Simulation summary

GAM run on rhombohedral KPF6 (11-20) (R-3), thickness t = 7.3 Å finished: E_vac − E_VBM = 9.19 eV
r2SCAN run on monoclinic Bi2Ge2O7 (110) (C2/m), thickness t = 5.7 Å finished: E_vac − E_VBM = 6.76 eV
HSE06 run on orthorhombic BaSrSi (barium strontium silicide) (Pnma), (100) slab, thickness t = 12.6 Å finished: E_vac − E_VBM = 1.93 eV
r2SCAN+D3(BJ) run on monoclinic ZrPt2Se5Te (Cm), nanosheet, layer number N = 1 (remark: doubtful) finished: E_vac − E_VBM = 5.37 eV
WC run on triclinic CuPbAsO4 (010) (P-1), thickness t = 11.4 Å finished: E_vac − E_VBM = 5.62 eV
PBEsol run on orthorhombic Ag2SiTe3 (010) (Cmc2_1), thickness t = 3.8 Å finished: E_vac − E_VBM = 5.06 eV
LAK run on HfTeSe4 (P2/m), sheet, 3 layers finished: E_vac − E_VBM = 5.63 eV
HISS run on monoclinic Nb2Sn3S7Se3 (Cm), nanosheet, 2L (remark: doubtful: this k-mesh is coarse for a metal) finished: E_vac − E_VBM = 5.92 eV
MGGAC run on tetragonal Cu2O (copper oxide) (P4_32_12), (100) slab, thickness t = 3.7 Å (remark: doubtful: a label or description may not fit the structure that was computed) finished: E_vac − E_VBM = 5.42 eV [experiment: Cu2O (Pn-3m): ionisation energy = 5.4 eV]
HSEsol run on monoclinic Cd3Hg2S3Se2 (100) (C2), thickness t = 14.1 Å finished: E_vac − E_VBM = 6.49 eV
SOGGA run on monoclinic Hf2ZrTi2S10 (hafnium zirconium titanium sulfide) (C2/m), nanosheet, 2L finished: E_vac − E_VBM = 6.06 eV
HISS+SOC run on orthorhombic Cs2HgClBr3 (100) (Immm), thickness t = 10.9 Å finished: E_vac − E_VBM = 6.10 eV
MS0 run on CuAsSe2, film, in (100) orientation,, with a thickness of about 8 Å, orientation given in the ordered crystal's own axes finished: E_vac − E_VBM = 4.95 eV
PBEsol run on Sr2BiI, (11-20) film, about 10 Å thick (on the ordered crystal's own axes), with P for the outermost Bi finished: E_vac − E_VBM = 3.36 eV
r2SCAN+rVV10 run on CrCdO6I (P312), (11-20) surface, 5.1 Å film (remark: not the ground state) finished: E_vac − E_VBM = 6.04 eV
HISS run on orthorhombic MgZn2S2Te (100) (Imm2), thickness t = 8.0 Å finished: E_vac − E_VBM = 6.04 eV
r2SCAN+rVV10 run on orthorhombic BaCoO3 (barium cobalt oxide) (Cmcm), (100) slab, thickness t = 11.4 Å finished: E_vac − E_VBM = 4.48 eV
rVV10 run on monoclinic PdP2S6 (C2), nanosheet, layer number N = 1 finished: E_vac − E_VBM = 6.30 eV
EV93 run on rhombohedral SrZnO2 (strontium zinc oxide) (R-3m), (11-20) slab, thickness t = 3.8 Å finished: E_vac − E_VBM = 4.83 eV
HSEsol run on rhombohedral Ca4MgTe5 (calcium magnesium telluride) (R-3m), (11-20) slab, thickness t = 4.4 Å finished: E_vac − E_VBM = 5.32 eV
WC run on Li2TaO3 (C2/m), (010) surface, 8.8 Å film finished: E_vac − E_VBM = 3.92 eV
r2SCAN run on orthorhombic Rb2CuVS4 (rubidium copper vanadium sulfide) (Fddd), (010) slab, thickness t = 6.6 Å finished: E_vac − E_VBM = 4.34 eV
r2SCAN+D4 run on monoclinic N2S3Cl2 (P2_1), nanosheet, 3L (remark: doubtful) finished: E_vac − E_VBM = 5.76 eV
HISS run on CrI3 (chromium iodide), Cr-site Ti (Ti_Cr) in a sheet, substituted fraction x = 1/8 finished: E_vac − E_VBM = 6.79 eV
HSE06 run on CuB2C8N8, neutral C vacancy (site 1 of 3) in a sheet, 19-atom cell (remark: doubtful) finished: E_vac − E_VBM = 9.21 eV
r2SCAN+D3(BJ) run on AsP (P3m1), sheet, 2 layers (remark: doubtful) finished: E_vac − E_VBM = 5.95 eV
WC run on MgCd2HgTe4 (R3m), (11-20) surface, 11.5 Å film finished: E_vac − E_VBM = 5.27 eV
vdW-DF-cx run on orthorhombic In2TiO3 (indium titanium oxide) (Pnma), (100) slab, thickness t = 17.9 Å finished: E_vac − E_VBM = 4.30 eV
r2SCAN+D3(BJ) run on HfSe2 (hafnium selenide), nanosheet finished: E_vac − E_VBM = 5.90 eV
r2SCAN+rVV10 run on rhombohedral CoI3 (cobalt iodide) (R-3), nanosheet, 3L finished: E_vac − E_VBM = 5.73 eV
PBEsol run on YAuO2 (P63/mmc), (10-10) surface, 12.2 Å film finished: E_vac − E_VBM = 5.53 eV
rVV10 run on MgSi2O5 (Cmcm), (001) surface, 19.2 Å film finished: E_vac − E_VBM = 7.37 eV